{"compound": "LiCdPSe4", "space_group": "I-4", "method": "DFT (LDA)", "remark": "doubtful: it includes the strain energy of another functional's geometry", "formation energy [eV/atom]": -0.41}
{"compound": "CaAu4Ag2", "space_group": "I4/mmm", "system": "(101) surface, 8.5 Å film", "method": "DFT (LDA)", "work function [eV]": 4.97}
{"compound": "Zr3Hf2S7Se3", "space_group": "Cm, #8", "system": "two-dimensional crystal, 1L", "method": "rVV10", "formation energy [eV/atom]": -1.48}
{"compound": "Zr2HfS3Te3", "space_group": "P1, #1", "system": "two-dimensional crystal, 1L", "method": "HSE12s", "computed smallest direct gap [eV]": 0.542}
{"compound": "Ge5Si", "space_group": "P21, #4", "system": "neutral vacant germanium site (site 2 of 5), 24-site supercell, μ_Si at the Si-rich limit", "method": "LAK", "remark": "doubtful: it includes the strain energy of another functional's geometry", "formation energy [eV]": 3.11}
{"compound": "Pd2Pt2La4As3P", "space_group": "Imm2, #44", "method": "DFT (PBEsol)", "volume [Å³/atom]": 21.5}
{"compound": "Al5ZrSc2", "space_group": "I4/mmm, #139", "system": "neutral vacant zirconium site, cell size N_atoms = 32", "method": "hybrid DFT (HSE06)", "density of states within about 0.4 eV of the Fermi level [states/eV per atom]": 0.359}
{"compound": "TaCs2Cl4I2", "space_group": "I4/mmm, #139", "method": "DFT (PBEsol)", "elastic constant C44 [GPa]": 7.30, "Poisson's ratio (Hill average)": 0.259, "longitudinal speed of sound in a polycrystal [km/s]": 2.054, "transverse speed of sound in a polycrystal [km/s]": 1.171, "elastic Debye temperature [K]": 119.7}